1. La2Au in Pnma: GGA-PBEsol net magnetization 0.00 μB per atom
2. Cu2MoO4 in I41/a: r²SCAN+U net magnetization 0.00 μB per atom
3. W2NiB2 in Immm: r2SCAN meta-GGA net magnetization 0.00 μB per atom
4. BiSnNb2S4 in P-3m1: r²SCAN+rVV10 net magnetization 0.00 μB per atom
5. Mg4Cu3Si2 in P312: r2SCAN meta-GGA net magnetization 0.00 μB per atom
6. ZrTa2C2 in R-3m: r2SCAN meta-GGA net magnetization 0.00 μB per atom
7. mattagamite (cobalt ditelluride): r2SCAN meta-GGA net magnetization 0.33 μB per atom
8. Mn2AgAl in P4/mmm: r2SCAN meta-GGA net magnetization 0.00 μB per atom
9. Li7Ag32AuF40 in P4: r2SCAN meta-GGA (remark: the magnetic order is undecided) net magnetization 0.01 μB per atom
10. LaY8Mn7O24 in P-1: r²SCAN+U net magnetization 0.70 μB per atom
11. scandium sesquisulfide in Pnma: r2SCAN meta-GGA net magnetization 0.00 μB per atom
12. Nb2AuB in Cmcm: r2SCAN meta-GGA net magnetization 0.00 μB per atom
13. ScTiCN in P4/nmm: r2SCAN meta-GGA net magnetization 0.00 μB per atom
14. Ca9Y2O12 in P-3m1: HSE06 hybrid DFT net magnetization 0.00 μB per atom
15. Ba2Sr4Al3Sb3O18 in P-3m1: r2SCAN meta-GGA net magnetization 0.00 μB per atom
16. CaV7O8 in Fm-3m: r²SCAN+U net magnetization 0.00 μB per atom
17. Hf7Pt8Sn4Sb4 in I-4m2: r²SCAN+rVV10 net magnetization 0.00 μB per atom
18. CaCu2Se2 in P-3m1: r2SCAN meta-GGA net magnetization 0.00 μB per atom
19. In2AlP3 in Cc: HSE06 hybrid DFT net magnetization 0.00 μB per atom
20. NaS2 in P2/c: r²SCAN+rVV10 net magnetization 0.00 μB per atom
21. Cs2RaO2 in R-3m: r²SCAN+rVV10 net magnetization 0.00 μB per atom
22. YbPtInGa in Pnma: r2SCAN meta-GGA net magnetization 0.00 μB per atom
23. KTlBr4 in I4mm: r²SCAN+rVV10 net magnetization 0.00 μB per atom
24. tungsten(VI) oxide in I23: r²SCAN+U net magnetization 0.00 μB per atom